[HSE06 hybrid DFT] Ag1 P1 Sr1 (P63/mmc, hexagonal), (11-20) facet, 6.5 Å film: calculated VBM–CBM gap = 0.67 eV
[DFT (PBEsol)] Ge1 Pr1 Ru1 (P4/nmm, tetragonal): calculated VBM–CBM gap = 0.00 eV
[HISS] Mo1 W1, slab model of the (111) surface, about 7 Å thick, with Ta for the outermost W: calculated VBM–CBM gap = 0.00 eV
[PBEsol+D3(BJ)] In6Ga2TeSe7 (Cm): calculated VBM–CBM gap = 0.41 eV
[HSE12] Bi1 Ca1 I1 O2 (Cmcm, orthorhombic), (110) facet, 15.7 Å film: calculated VBM–CBM gap = 4.31 eV
[HSE12s] Cr4 V5 Zn1 (P4/mmm, tetragonal), (101) facet, 5.7 Å film: calculated VBM–CBM gap = 0.00 eV
[HSE06 hybrid DFT] Hf1 P3 Y2 (I4/mmm, tetragonal), (001) facet, 16.3 Å film: calculated VBM–CBM gap = 0.00 eV
[MS0] Ag1 Sb1 Te1 (C2/m, monoclinic) (remark: doubtful: this method may have relaxed the cell to another structure than the given one): calculated VBM–CBM gap = 0.00 eV
[BLYP] IrNiSi (F-43m), (110) surface, 7.7 Å film: calculated VBM–CBM gap = 0.00 eV
[HSE06 hybrid DFT] Ag5 Au4 In4 Ni3 (P-43m, cubic): calculated VBM–CBM gap = 0.00 eV
[HSE06 hybrid DFT] InSeO3F (P21/m), (010) surface, 10.2 Å film: calculated VBM–CBM gap = 4.19 eV
[DFT (PBEsol)] Ni3 W4 (Cm, monoclinic), (010) facet, 4.0 Å film: calculated VBM–CBM gap = 0.00 eV